Ge<sub>2</sub>Si<sub>3</sub>Sn (P3m1) by GGA-PBE (remark: doubtful) → density of states within about 0.2 eV of the Fermi level 0.067 states/eV per atom
Li2AgCd (F-43m), (110) surface, 11.4 Å film by r2SCAN+D3(BJ) (remark: doubtful) → density of states within about 0.2 eV of the Fermi level 0.370 states/eV per atom
EuGe2 (P6/mmm) by GGA-PBE (remark: doubtful) → density of states within about 0.2 eV of the Fermi level 0.894 states/eV per atom, spin polarisation near the Fermi level 56.33 %
NiPtV (C2/c), (001) slab, 10.7 Å thick layer by WC → density of states within about 0.2 eV of the Fermi level 0.891 states/eV per atom
CHfN<sub>2</sub>Ti<sub>2</sub> (I4/mmm), (110) slab, 6.6 Å thick layer by GGA-PBE → density of states within about 0.2 eV of the Fermi level 0.281 states/eV per atom
GeHfV, (001)-oriented slab, thickness ≈ 7 Å, indices referred to the ordered cell, Ga substituted for the outermost Ge by GGA-PBEsol → density of states within about 0.2 eV of the Fermi level 0.725 states/eV per atom
CoPtSi<sub>2</sub> (Pmn2<sub>1</sub>), (100) slab, 6.8 Å thick layer by PW91 → density of states within about 0.2 eV of the Fermi level 0.557 states/eV per atom
eta2-AlCu, (100) slab, 11.0 Å thick layer by GGA-PBE → density of states within about 0.2 eV of the Fermi level 0.336 states/eV per atom
rock-salt NZr (Fm-3m), (001) slab, 11.4 Å thick layer by LDA → density of states within about 0.2 eV of the Fermi level 0.354 states/eV per atom
GdLi (Pm-3m) by r2SCAN+D4 (remark: doubtful) → density of states within about 0.2 eV of the Fermi level 0.842 states/eV per atom, spin polarisation near the Fermi level 6.31 %
AlSb (R-3m) by PBE+D3(BJ) → density of states within about 0.2 eV of the Fermi level 0.430 states/eV per atom, mean Fermi velocity 11.13 10⁵ m/s
BiIn, (100)-oriented slab, thickness t ≈ 10 Å by LDA → density of states within about 0.2 eV of the Fermi level 0.393 states/eV per atom